the reaction Rh(CH2CHCHCH2)(Cp)* → Rh(cyclo[CCHCHCHCH])(CH2CHCHCH2)* + H* on Rh(211) by RPBE//rev-vdW-DF2 (remark: this method puts whole depositions too far uphill) -> reaction energy (each species adsorbed separately) -1.02 eV
TiO2 in the rutile structure with Al on 2 of the Ti sites and 1 O site left vacant in 8 formula units, lowest arrangement found, (110) film at 0% biaxial strain, space group Cm, the ideal rutile cell's axes a ≤ b by DFT-LDA (remark: the same calculation in r2SCAN+rVV10 missed its lab check; r2SCAN+rVV10 missed a lab check of how strain shifts anatase's soft mode; undoped rutile TiO2 comes out much too soft) -> soft-mode frequency along a 271 cm-1, soft-mode frequency along b 271 cm-1, soft-mode frequency along c 125 cm-1, soft-mode share of the ionic permittivity along a 0.11, soft-mode share of the ionic permittivity along b 0.11, soft-mode share of the ionic permittivity along c 0.13
fluorinated β-Ga2O3(010), with 2.9 terminal F and 8.7 bridging F per nm², etch step *GaF3 + HCl(g) → *GaF3-Cl + H (on 1 O) (HCl splitting its H-Cl bond), 1.37 nm² cell by rev-vdW-DF2//r2SCAN+rVV10 (remark: not checked against measurements; the surface is metastable, as it has a lower form) -> adsorption energy before reaction (negative if bound) -0.62 eV, energy of the same dissociation (from the separated reactants to its lowest product found, which may be bonded otherwise than in the equation) -0.90 eV
otherwise H-terminated Si(001)-(2×1), reaction SiCl3* + H* → SiCl2* + HCl(g) (elimination from an adsorbed fragment; the group's Cl leaves with the other site's H) at neighbouring atoms of two dimers in one row (Si-SiCl3 and Si-H), 2.36 nm² cell by RPBE//r2SCAN+rVV10 (remark: not checked against measurements; a lower path may exist) -> activation barrier 3.04 eV
gas-phase reaction Co(acac)3 + H2O → Co(OH)(acac)2 + Hacac, acac: acetylacetonato by ωB97M(2)//ωB97M-V (remark: not checked against measurements; the saddle lies below the separated products; the products need a change of spin; the barrier from the reactants' complex may be much higher) -> activation enthalpy at 298 K (one step, from separated reactants) 112.9 kJ/mol
wurtzite BeO in P63mc, H_i, charge +1, no free-carrier scattering, 1e20 defects/cm³, averaged over directions by HSE06 (partly with r2SCAN force constants) + T-matrix and Boltzmann transport (remark: the same calculation in r2SCAN missed its lab check on dopants that give free carriers; the defect's scattering is probably a little low; rough, as an atom is too loosely held to be harmonic) -> reduction of the lattice thermal conductivity at 300 K 53 %, added thermal resistivity at 300 K 3.0 m K/kW
gas-phase reaction Ag(iPrCp) → Ag + iPrCp by a collision-limit estimate on r2SCAN-D4//PBE0-D3(BJ) (remark: not checked against measurements) -> log10 of an upper bound on the high-pressure rate constant in s⁻¹ (200 °C) 1.5, log10 of an upper bound on the high-pressure rate constant in s⁻¹ (300 °C) 4.1, log10 of an upper bound on the high-pressure rate constant in s⁻¹ (400 °C) 6.0
aminated m-HfO2(001) (3.8 bridging NH2/nm², 3.8 bridging OH/nm²), etch step *Hf + *NH2 + HCl(g) + H2O(g) → *Hf-Cl + H2O(g) + NH3(g) (HCl turning NH2 into NH3, with H2O as the proton's relay), 1.06 nm² cell by transition-state theory on HSE06-D3(BJ)//r2SCAN+rVV10 (remark: not checked against measurements; a barrierless path may exist; a lower path may exist; the barrier may be largely the molecule's release from another site; the products lie above the transition state; the surface is metastable, as it has a lower form) -> log10 of the rate constant of crossing the barrier in s⁻¹ (from the adsorbed state, 25 °C) 5.4, log10 of the rate constant of crossing the barrier in s⁻¹ (from the adsorbed state, 250 °C) 8.4, log10 of the rate constant of crossing the barrier in s⁻¹ (from the adsorbed state, 600 °C) 10.0
Si-Si bond-breaking attack of HF2⁻(aq) on the Si(SiH3)2(OH)-SiH3 cluster model of silicon, 1 further explicit water, etchant at 1 mol/L, associative path by PBE0-D3(BJ)/SMD//B3LYP-D4 (remark: this method missed its lab check; with so few waters the separated reactants lie too high, so the etchant seems too reactive) -> Gibbs energy of the reactant complex relative to the separated reactants (25 °C) 14.6 kJ/mol, Gibbs energy of the first transition state relative to the separated reactants (Si-F forms, 25 °C) 58.1 kJ/mol, Gibbs energy of the first intermediate relative to the separated reactants (adduct, 25 °C) 42.0 kJ/mol, Gibbs energy of the second intermediate relative to the separated reactants (with the bond broken and a new group on the center, 25 °C) 67.4 kJ/mol, Gibbs energy of the product complex relative to the separated reactants (25 °C) -63.8 kJ/mol
amorphous In-Ga-Zn oxide (In:Ga:Zn = 10:1:1), In atom (bonded to 6 O at 2.17 to 2.28 Å), defect-free, quenched sample 2 by HSE06 on r2SCAN geometries (remark: such values missed their lab check, which had only other elements; a learned potential made the glass) -> quadrupole coupling C_Q of ¹¹⁵In -148 MHz
Ti(CH3)Cl_ads → Ti(CH3)_ads + Cl_ads on silicon-terminated TiSi2(111) with the C54 structure by harmonic transition-state theory on RPBE//rev-vdW-DF2 -> log10 of the forward rate constant in s⁻¹ (200 °C) 5.6, log10 of the forward rate constant in s⁻¹ (300 °C) 7.0, log10 of the forward rate constant in s⁻¹ (400 °C) 8.0, log10 of the backward rate constant in s⁻¹ (300 °C, per site at unit coverages) 10.2
one Mo atom coadsorbed with 0.25 monolayer of C on Ru(0001) by r2SCAN+rVV10 (remark: this method missed its lab check on metal adatoms; the added element's arrangement is assumed) -> adsorption energy from the free atom (negative if bound) -4.654 eV
(-111)-oriented monoclinic ZrO2 after surface hydroxylation (4.5 × 10¹⁴ OH/cm² in bridging sites), surface Zr atom (bonded to 8 O; 1.6 Å below the adsorbate-free surface's top heavy atom) beside reacted acetylacetone (enol) (split into C5H7O2 (on Zr) and H (on O)), coverage 0.75 per nm² by r2SCAN on r2SCAN+rVV10 geometries (remark: other products may be lower) -> Bader charge of Zr (ground state) 2.66 e, Bader charge of Zr (with the core hole, counting its charge) 2.70 e
(110) surface of molybdenum with a 2×1 superstructure of oxygen in threefold hollows at half-monolayer coverage, C atom (in CHO2; bonded to H and 2 O) of reacted HCOOH (split into CHO2 (on Mo) and H (on O)), coverage 0.89 per nm² by PBEsol ΔSCF on r2SCAN+rVV10 geometries (remark: not checked against measurements; other products may be lower) -> core-level C 1s binding-energy shift (relative to C bonded to H and 2 O in gaseous HCOOH, after adding the adsorbate-free surface's work function) -3.52 eV
the gas-phase reaction AlHEt2 → AlHEt + Et by a collision-limit estimate on ωB97M-V//PBE0-D3(BJ) (remark: not checked against measurements) -> log10 of an upper bound on the high-pressure rate constant in s⁻¹ (200 °C) -16.6, log10 of an upper bound on the high-pressure rate constant in s⁻¹ (300 °C) -10.2, log10 of an upper bound on the high-pressure rate constant in s⁻¹ (400 °C) -5.8
gas-phase reaction PtMe2(cod) → PtMe(cod) + Me, cod: 1,5-cyclooctadiene by a collision-limit estimate on PBE0-D3(BJ) (remark: not checked against measurements) -> log10 of an upper bound on the high-pressure rate constant in s⁻¹ (200 °C) -13.0, log10 of an upper bound on the high-pressure rate constant in s⁻¹ (300 °C) -7.3, log10 of an upper bound on the high-pressure rate constant in s⁻¹ (400 °C) -3.4